DFT results

We ran OFR2 on MgSn5 (P-62m) (+0.75% [0001] uniaxial strain) and found that its electronic DOS in a window of about ±0.2 eV centered on the Fermi energy is 0.497 states/eV per atom. We ran SG4 on BaCaIr2Ge6 (Amm2) (at 3 GPa) and found that its electronic DOS in a window of about ±0.2 eV centered on the Fermi energy is 0.360 states/eV per atom. When RePt5 (Cmmm) is calculated with vdW-DF, the electronic DOS in a window of about ±0.2 eV centered on the Fermi energy is 1.066 states/eV per atom. We ran optB86b-vdW on Rb2KPdCl5F (Cm) (remark: doubtful: the average over energy may be far from the value at the Fermi level itself, and can even change the other way) and found that its electronic DOS in a window of about ±0.2 eV centered on the Fermi energy is 0.517 states/eV per atom. We ran PBEsol on SiSn (Cm) (at 6 GPa) and found that its electronic DOS in a window of about ±0.2 eV centered on the Fermi energy is 0.087 states/eV per atom. When Rh2NiSb (I4/mmm) is calculated with PBEsol, the electronic DOS in a window of about ±0.2 eV centered on the Fermi energy is 1.174 states/eV per atom, the mean Fermi speed is 2.578 10⁵ m/s, the spin polarization near the Fermi level is -25.55 %, the shear modulus (VRH average) is 75.99 GPa, the Young's modulus E in the Hill approximation is 204.6 GPa and the stiffness matrix element C11 is 305.8 GPa. When Ag2Al5 (C2/m) (cell parameters taken from Co2Al5) is calculated with rMS-RPBEl, the electronic DOS in a window of about ±0.2 eV centered on the Fermi energy is 0.303 states/eV per atom. When Y2LuGaN (P4/mmm) (on the lattice of Y2ScGaN) is calculated with r2SCAN+SOC, the electronic DOS in a window of about ±0.2 eV centered on the Fermi energy is 0.379 states/eV per atom. When Ru4RhPt (P-6m2) is calculated with LDA+SOC, the electronic DOS in a window of about ±0.2 eV centered on the Fermi energy is 1.014 states/eV per atom. When Pd2B (Pnnm) (+2% [001] uniaxial strain) is calculated with HSE06, the electronic DOS in a window of about ±0.2 eV centered on the Fermi energy is 0.216 states/eV per atom, the energy difference ΔE with respect to the unstrained lattice is 2.461 meV per atom and the uniaxial tensile stress (negative in compression) is 2.996 GPa. When HfCdZn4 (P4/mmm) is calculated with LDA, the electronic DOS in a window of about ±0.2 eV centered on the Fermi energy is 0.319 states/eV per atom. We ran LDA on Ir2CuPt (Fm-3m) and found that its electronic DOS in a window of about ±0.2 eV centered on the Fermi energy is 1.151 states/eV per atom and its mean Fermi speed is 2.484 10⁵ m/s. We ran HSE06 on TaNb2Mo3 (P4/mmm) (on the lattice of TaW2Mo3) and found that its electronic DOS in a window of about ±0.2 eV centered on the Fermi energy is 0.545 states/eV per atom. When Zr2Ta2CoIrSi4 (C222) is calculated with HSE12s, the electronic DOS in a window of about ±0.2 eV centered on the Fermi energy is 0.470 states/eV per atom, the spin polarization near the Fermi level is 15.94 % and the largest local magnetic moment (spin contribution) is 2.030 μB. We ran SG4 on BaPt2Zn2 (I4/mmm) (at 3 GPa) and found that its electronic DOS in a window of about ±0.2 eV centered on the Fermi energy is 0.385 states/eV per atom. When TiNb3 (Fm-3m) is calculated with TPSS, the electronic DOS in a window of about ±0.2 eV centered on the Fermi energy is 1.766 states/eV per atom and the mean Fermi speed is 4.103 10⁵ m/s.